{"compound": "Ga3Al3AsSb5", "space_group": "P1", "system": "neutral Al vacancy (site 3 of 3), 24-atom cell, from the pure elements", "method": "PET-OMat-S (machine-learned potential)", "formation energy [eV]": 2.12}
{"compound": "Zn₂SiGeAs₄", "space_group": "I4̄", "system": "neutral As vacancy, 40-atom cell, chemical potentials of the pure elements", "method": "r²SCAN+D3(BJ)", "remark": "doubtful", "formation energy [eV]": 2.65}
{"compound": "Ru4Pb4O13", "space_group": "I-4m2", "system": "neutral O vacancy (site 1 of 3), 42-atom cell, from the pure elements", "method": "r2SCAN meta-GGA", "remark": "doubtful: it includes the strain energy of another functional's geometry", "formation energy [eV]": 3.75}
{"compound": "Al₂GaInO₆", "space_group": "R3", "system": "neutral Al vacancy (site 2 of 2), 40-atom cell, chemical potentials of the pure elements", "method": "DFT (PBEsol)", "formation energy [eV]": 10.95}
{"compound": "GaAl₂Sc₃N₆", "space_group": "R3", "system": "neutral Sc vacancy, 24-atom cell, chemical potentials of the pure elements", "method": "DFT (PBE)", "formation energy [eV]": 9.63}
{"compound": "TiHfS₂Se₂", "space_group": "Pm", "system": "neutral S vacancy (next to 2 Hf and 1 Ti), 24-atom cell, chemical potentials of the pure elements", "method": "MACE-MPA-0 (machine-learned potential)", "remark": "doubtful: it includes the strain energy of another functional's geometry", "formation energy [eV]": 2.55}
{"compound": "TiMo", "space_group": "Cmmm", "system": "neutral Ti-on-Mo antisite, 32-atom cell, Ti-rich", "method": "r2SCAN meta-GGA", "formation energy [eV]": 0.01}
{"compound": "rock-salt cesium iodide", "system": "neutral Cs vacancy, Cs-rich limit, 32-atom supercell", "method": "DFT (PBEsol)", "formation energy [eV]": 4.45}
{"compound": "BiTaS4", "space_group": "Cm", "system": "neutral Bi vacancy, 36-atom cell, from the pure elements", "method": "PBE+D3(BJ)", "formation energy [eV]": 1.84}
{"compound": "ZnSiN2", "space_group": "P3m1", "system": "neutral N vacancy (next to 1 Si), under -0.75% of biaxial strain in the (0001) plane (on the ordered crystal's own axes), 36-atom cell, from the pure elements", "method": "DFT (PBEsol)", "formation energy [eV]": 1.66}
{"compound": "VGaMg₂P₄", "space_group": "I4̄", "system": "neutral vanadium antisite on the Mg site (site 1 of 2), 32-atom cell, chemical potentials of the pure elements", "method": "r²SCAN+D3(BJ)-ATM", "remark": "doubtful: it includes the strain energy of another functional's geometry", "formation energy [eV]": 1.12}
{"compound": "Al₄GaInAs₆", "space_group": "P2", "system": "neutral As vacancy (next to 2 Al, 1 Ga and 1 In), 24-atom cell, chemical potentials of the pure elements", "method": "WC", "remark": "doubtful: it includes the strain energy of another functional's geometry", "formation energy [eV]": 3.07}
{"compound": "PbSb2O6-type strontium metaantimonate", "system": "neutral O vacancy, 27-atom cell, chemical potentials of the pure elements", "method": "PBEsol+D3", "formation energy [eV]": 3.64}
{"compound": "BaRu2P2", "space_group": "I4/mmm", "system": "neutral Ru vacancy, 25-atom cell, from the pure elements", "method": "PET-OMat-S (machine-learned potential)", "formation energy [eV]": 2.21}
{"compound": "MoWS₂Te₂", "space_group": "Pmn2₁", "system": "neutral Te antisite on the W site, 24-atom cell, chemical potentials of the pure elements", "method": "PET-OMat-S+D3(BJ) (machine-learned potential)", "formation energy [eV]": 3.36}
{"compound": "ZnMg₄O₅", "space_group": "C2/m", "system": "neutral O vacancy (next to 5 Mg and 1 Zn), 30-atom cell, chemical potentials of the pure elements", "method": "DFT-LDA", "remark": "doubtful: it includes the strain energy of another functional's geometry", "formation energy [eV]": 6.48}
{"compound": "NaV₃O₈ (sodium trivanadate)", "space_group": "P2₁/m", "system": "neutral O vacancy (site 1 of 8), 48-atom cell, chemical potentials of the pure elements", "method": "DFT (PBEsol)", "formation energy [eV]": 3.87}
{"compound": "Nb₂Ta₂HfC₅", "space_group": "Cm", "system": "neutral C vacancy (site 1 of 5), 30-atom cell, chemical potentials of the pure elements", "method": "SevenNet-0 (machine-learned potential)", "formation energy [eV]": 0.88}
{"compound": "ZnSnN₂ (zinc tin nitride)", "space_group": "R3m", "system": "neutral Zn antisite on the Sn site, 28-atom cell, chemical potentials of the pure elements", "method": "PET-OMat-S+D3(BJ) (machine-learned potential)", "formation energy [eV]": 1.27}
{"compound": "GaIn₅P₄As₂", "space_group": "P1", "system": "neutral As vacancy (next to 4 In), 24-atom cell, chemical potentials of the pure elements", "method": "MACE-MPA-0 (machine-learned potential)", "formation energy [eV]": 1.95}
{"compound": "Ag₂SrSi₂", "space_group": "I4/mmm", "system": "neutral Ag antisite on the Si site, 25-atom cell, chemical potentials of the pure elements", "method": "r2SCAN meta-GGA", "formation energy [eV]": 0.70}
{"compound": "orthorhombic barium titanate", "system": "neutral Ba vacancy, in-plane strain: +2.4% biaxial, plane: (001), cell size: 30 atoms, μ_i = μ_i(pure element)", "method": "MACE-MPA-0 (machine-learned potential)", "formation energy [eV]": 8.33}
{"compound": "K₂MoO₄ (potassium molybdate)", "space_group": "Fd3̄m", "system": "neutral O vacancy, 28-atom cell, chemical potentials of the pure elements", "method": "r2SCAN meta-GGA", "formation energy [eV]": 5.27}
{"compound": "Sn₃SiGe₄", "space_group": "P4̄3m", "system": "neutral Si antisite on the Sn site, 32-atom cell, chemical potentials of the pure elements", "method": "rev-vdW-DF2", "remark": "doubtful: it includes the strain energy of another functional's geometry", "formation energy [eV]": 0.07}